Computed values

Compound  Symmetry  System  Theory  Remark  Equilibrium activation energy of diffusion by N vacancies, from its most stable site (Zr-rich) [eV]  Equilibrium activation energy of diffusion by N vacancies, from its most stable site (N-rich) [eV]
ZrN (zirconium mononitride)  Fm-3m, #225  dissolved In, rich limits set by the pure elements or spontaneous vacancies, ignoring other compounds  RPBE on r2SCAN geometries  the same calculation in r2SCAN missed its lab check  4.99  10.90